First-principles data

DFT-PBE predicts that LiInO₂ (P6̄m2) has a B_0 of 114 GPa.
PET-OMat-S (machine-learned potential) predicts that PdPt₂Te₃ (Cmc2₁) has a lowest Γ-point phonon frequency excluding acoustic modes (imaginary reported as negative) of 25.65 cm-1.